At the HSE06+D3 level, WBS4 (P2_1, monoclinic) shows a net magnetic moment μ of 0.00 μ_B/atom.

At the r²SCAN+U+rVV10 level, V2W2O11 (C2/m, monoclinic) shows a net magnetic moment μ of 0.00 μ_B/atom.

At the r2SCAN level, Al4AsP3 (Pmn21) shows a net magnetic moment μ of 0.00 μ_B/atom.

At the r2SCAN level, Sc2TaSn2N2 (P-6m2, hexagonal) shows a net magnetic moment μ of 0.00 μ_B/atom.